DFT-r2SCAN predicts that a Zn atom (neighbours O at 1.89, 1.93, 2.02 and 2.20 Å; H at 1.75 Å; nearest metal Ga at 2.96 Å; 1.75 Å from the defect) at interstitial H (charge 0; as H on metal; nearest metals Zn at 1.8 Å, Zn at 2.3 Å, In at 3.2 Å, Ga at 3.2 Å and In at 3.3 Å) in amorphous InGaZnO4 (remark: a learned potential made the glass; the structure isn't a minimum in HSE06; the isotropic part lacks core polarization; this form is never the stable one in HSE06) has a contact hyperfine coupling to the Zn-67 nucleus of -69.2 MHz, a smallest-magnitude principal value of the ⁶⁷Zn hyperfine tensor of -44.9 MHz, a principal value of A(⁶⁷Zn) with the second-largest magnitude of -72.5 MHz and a ⁶⁷Zn hyperfine principal value (largest in magnitude) of -90.4 MHz.
LAK on r2SCAN geometries predicts that a Zn atom (neighbours O at 1.96, 1.97, 1.99 and 2.01 Å; nearest metal Zn at 2.86 Å; 5.09 Å from the defect) at an O vacancy (charge +1; the missing O was bonded to 1 Ga and 3 Zn; nearest metals Ga at 1.9 Å, Zn at 2.5 Å, Zn at 2.6 Å, Zn at 2.7 Å and Ga at 3.6 Å) in amorphous Ga-Zn-O with Ga:Zn = 1:1 (remark: not checked against measurements; a learned potential made the glass; the isotropic part lacks core polarization; this form is never the stable one in HSE06) has a contact hyperfine coupling to the Zn-67 nucleus of 7.7 MHz, a smallest-magnitude principal value of the ⁶⁷Zn hyperfine tensor of 7.1 MHz, a principal value of A(⁶⁷Zn) with the second-largest magnitude of 7.3 MHz and a ⁶⁷Zn hyperfine principal value (largest in magnitude) of 8.8 MHz.